First-principles data

## SrLaGe3 in Cmcm
r2SCAN results
absorption cross section per unit volume of a small sphere in water from 400 to 700 nm: 16 μm²/μm³
absorption cross section per unit volume of a small sphere in water from 700 to 1350 nm: 6.8 μm²/μm³

## orthorhombic La4InSnN in No. 63
r2SCAN results
main component Vzz of the EFG tensor at N: 3.63 ×10²¹ V/m²
asymmetry parameter η of the N EFG tensor: 0.03
magnitude of CQ(N): 1.79 MHz
highest N NQR frequency: 1.36 MHz